First-principles data

Calculations on an unsupported (001) nanosheet comprising 6 cationic layers of orthorhombic Pca21-HfO2 (polar along c, added OH⁻/H⁺ ion pairs at 1 per 26 Å² cell, anion on the positive face and cation on the negative) with PBEsol on r2SCAN+rVV10 geometries (remark: not checked against measurements; rough, as the bare film leaves this phase) yield a reaction energy relative to the bare film per pair of charges added to the surfaces, with uptake of H2O (negative if favorable) of -0.763 eV.
With r2SCAN+rVV10, we obtain for an unsupported (011) nanosheet comprising 8 cationic layers of orthorhombic Pca21-ZrO2 (polar c axis, +1.5% in-plane biaxial strain, 1 OH⁻ on the P+ face and 1 H⁺ on the P− face per 39 Å²) (remark: not checked against measurements; rough, as the bare film leaves this phase) a reaction energy relative to the bare film per pair of charges added to the surfaces, with uptake of H2O (negative if favorable) of -1.118 eV.
Calculations on a free-standing (011) film of 8 cation layers cut from polar orthorhombic (Pca21) Hf0.5Zr0.5O2 (polar axis c, Hf and Zr in alternate planes, 1×2 cell, with 1 × (F⁻ added on the positive face and O replaced by F on the negative face) per 75 Å² cell) with r2SCAN on r2SCAN+rVV10 geometries (remark: not checked against measurements; includes the effect of the field from its faces' net charge; rough, as the bare film leaves this phase) yield an energy change relative to the clean slab per surface charge pair added, with HF uptake and H2O release (negative if favourable) of -1.037 eV.